PET-MAD-S 1.6 (machine-learned potential) gives the B_C defect (next to 6 Ta) in HfTa4C5 (space group C2/m, monoclinic) (1 in 15) a substitution energy E_sub of -0.19 eV.